First-principles data

formula, space group, method, remark, result
trigonal Ca3Se2Te, P-3m1, WC, -, hole effective mass (harmonic mean over directions) 0.398 m0
tetragonal CaInGaTe4, I-4, PBEsol, -, hole effective mass (harmonic mean over directions) 0.493 m0; Voigt–Reuss–Hill shear modulus 10.62 GPa; Young's modulus E in the Hill approximation 27.69 GPa; single-crystal elastic constant C11 55.60 GPa; single-crystal elastic constant C12 16.17 GPa
trigonal Cd2Pb2STe3, P3m1, vdW-DF3-opt1, doubtful, hole effective mass (harmonic mean over directions) 0.551 m0
orthorhombic Ba4SSe3, Pmmm, WC, -, hole effective mass (harmonic mean over directions) 0.452 m0
monoclinic MgPb4Te3SSe, Cm, r2SCAN, -, "hole effective mass (harmonic mean over directions) 0.194 m0; ω_max(Γ) of the simulation cell 191.1 cm^-1; energy of mixing ΔE_mix (reference states: MgPb4S4Se and MgPb4Te4Se, both in space group C2/m) 21.38 meV per atom"
monoclinic CdMg2Zn2STe4, Cm, PBEsol, -, "hole effective mass (harmonic mean over directions) 0.469 m0; Voigt–Reuss–Hill shear modulus 16.81 GPa; Young's modulus E in the Hill approximation 44.87 GPa; ω_max(Γ) of the simulation cell 333.6 cm^-1; energy of mixing ΔE_mix (reference states: CdZn4STe4 and CdMg4STe4, both in space group Imm2) 9.870 meV per atom; Poisson's ratio (Hill) 0.335"
HgZn3SSe3, Cm, r2SCAN, -, hole effective mass (harmonic mean over directions) 0.262 m0
triclinic TlIn3H4Se4, P1, r²SCAN+D3(BJ), -, hole effective mass (harmonic mean over directions) 2.164 m0
hexagonal Ca2SrI6, P-62m, r2SCAN, doubtful, hole effective mass (harmonic mean over directions) 2.231 m0
Cs2Be2BrCl5, Cm, r2SCAN, doubtful: two programs disagree under PBEsol, hole effective mass (harmonic mean over directions) 4.563 m0
orthorhombic Mg2NiO3, Immm, PBEsol, doubtful, hole effective mass (harmonic mean over directions) 1.550 m0
Sr2Sb2O5, C2/m, LDA, doubtful: it relaxed to a cell whose proportions differ from the given one's by over 8%, hole effective mass (harmonic mean over directions) 1.815 m0; Voigt–Reuss–Hill shear modulus 22.46 GPa; Young's modulus E in the Hill approximation 60.91 GPa; Poisson's ratio (Hill) 0.356; polycrystalline longitudinal sound velocity 4.235 km s⁻¹
triclinic BiSbNb2O8, P-1, PBEsol, doubtful, hole effective mass (harmonic mean over directions) 1.860 m0
rhombohedral LiAgTa2O6, R3, PBEsol, doubtful, hole effective mass (harmonic mean over directions) 1.884 m0
rhombohedral MgZn2WO6, R3, LMBJ, -, hole effective mass (harmonic mean over directions) 2.342 m0
CaAgSeCl, R-3m, optB88-vdW, doubtful: it relaxed to a cell whose proportions differ from the given one's by over 8%, hole effective mass (harmonic mean over directions) 0.773 m0; Voigt–Reuss–Hill shear modulus 16.57 GPa; Young's modulus E in the Hill approximation 44.15 GPa; single-crystal elastic constant C11 77.08 GPa; single-crystal elastic constant C12 44.46 GPa
orthorhombic BaCa2F6, Immm, optB88-vdW, doubtful, hole effective mass (harmonic mean over directions) 3.304 m0
tetragonal Rb2SeBr4, I4/mmm, BLYP, doubtful, hole effective mass (harmonic mean over directions) 8.506 m0
monoclinic Cd3SbBr2Cl, Pm, PBEsol, -, "hole effective mass (harmonic mean over directions) 0.183 m0; Voigt–Reuss–Hill shear modulus 5.60 GPa; Young's modulus E in the Hill approximation 14.87 GPa; ω_max(Γ) of the simulation cell 238.0 cm^-1; energy of mixing ΔE_mix (reference states: Cd3SbBr3 and Cd3SbCl3, both in space group Pm) -1.780 meV per atom; Poisson's ratio (Hill) 0.328"
Sn2GeSSe5, P3m1, r²SCAN+D3(BJ), doubtful: the gap is so narrow that the bands may be inverted, hole effective mass (harmonic mean over directions) 0.571 m0
CuAl3P2Se2, P-4m2, r²SCAN+D3(BJ)-ATM, -, hole effective mass (harmonic mean over directions) 0.665 m0
orthorhombic BiCuHfS4, Imma, PBEsol, doubtful: the gap is so narrow that the bands may be inverted, hole effective mass (harmonic mean over directions) 0.607 m0
cubic Rb2NaRhF6, Fm-3m, LDA, doubtful, hole effective mass (harmonic mean over directions) 5.987 m0
tetragonal YZnSbO, P4/nmm, mBJ, -, hole effective mass (harmonic mean over directions) 0.344 m0